DFT results

With r2SCAN meta-GGA, we obtain for the N_O defect (site 4 of 6) in rhombohedral Mg₃GaAlO₆ (R3m, no. 160) (1-in-24 replacement) a net spin moment of the cell of 1 μB and a largest spin moment on one atom of 0.585 μB.
With vdW-DF, we obtain for eta-AuSn₄(010) (Ccce, no. 68) (t_film = 11.8 Å) (remark: doubtful) a density of states within about 0.2 eV of the Fermi level of 0.624 states/eV per atom.